single tungsten adatom on Ta(110) whose surface layer is a quarter Zn by r²SCAN+rVV10 (remark: the added element's arrangement is assumed) → nearest-neighbour distance to Ta at the preferred adsorption site 2.45 Å, adatom height at the lowest-energy site, relative to the outermost atom of the clean surface 1.38 Å, Bader charge at the most stable site -0.58 e, Hirshfeld spin moment (absolute value) of the adsorbed atom at its global-minimum adsorption site 0.00 μB
4H-SiC [P63mc], Be on Si's site next to interstitial O, 4H polytype, charge -1, spin 1/2, on the quasi-cubic site of Si, about Cs symmetry, nucleus: Si with 4 C at 1.81 to 1.88 Å, 1.81 Å from the atom with the most spin, mean of 2 alike by DD-PBE0 on HSE06 geometries → site spin magnetisation (Voronoi-cell integration) 0.009 electrons